ErCl2 in P63/mmc by vdW-DF-cx (remark: 4f levels left out) -> theoretical band gap of the free-standing monolayer 0.46 eV